Calculated properties

| Compound | System | Method | Remark | Result |
|---|---|---|---|---|
| Ru(0001) with 1.0 Cl/nm² on the terrace | etch step *RuCl2 + *Cl → RuCl3(g) (the Ru is an adatom, and takes Cl from the terrace), 1.01 nm² cell | r2SCAN+rVV10 | not checked against measurements | reaction energy to the adsorbed product in its lowest form found 1.10 eV |
| bare Mo(110) surface | reaction MoOCl4 → MoOCl3* + Cl* at a full inhibitor layer of bis(dimethylamino)dimethylsilane (bound by SiMe2(NMe2)2 → SiC6H17N2* + ½ H2; 2.0 per nm²), 1.54 nm² cell | optB88-vdW//r2SCAN+rVV10 | not checked against measurements; a product has no bond to the surface, and might desorb; the inhibitors move aside, over an unknown barrier | adsorbed-product state energy with respect to the isolated reactants -3.11 eV |
| amorphous SiO2 with 4.1 OH per nm² | reaction O-H* + O-SiMe2(NMe2)* → (O)2SiMe2* + HNMe2 (later ligand exchange; following O-H* + SiMe2(NMe2)2 → O-SiMe2(NMe2)* + HNMe2; the grafted Si is bonded to one O of the surface), 1.45 nm² cell | RPBE//r2SCAN+rVV10 | not checked against measurements; one patch of a glass that a learned potential made | ΔE_rxn (separated products) -0.32 eV; reaction energy ΔE before by-product desorption, products adsorbed -0.27 eV; desorption energy of the gaseous product -0.05 eV |